Simulation summary

At the GGA-PBEsol level, the (11-20) surface of IrCu (R-3m) (4.0 Å film) shows a surface energy of 2.69 J/m2.

According to PET-OMat-S (machine-learned potential), the (010) surface plane of FeCo₂Pt (C2/m) (5.2 Å film) has a surface energy of 2.19 J/m2.

According to CHGNet 0.3.0 (machine-learned potential), the (101̄0) surface plane of hexagonal FeTe (P6₃/mmc) (3.6 Å film) has a surface energy of 0.41 J/m2.

According to GGA-PBEsol, the (101̄1) surface plane of Li₆TeO₆ (R3̄) (5.0 Å film) (remark: doubtful: it includes the strain energy of another functional's geometry) has a surface energy of 0.52 J/m2.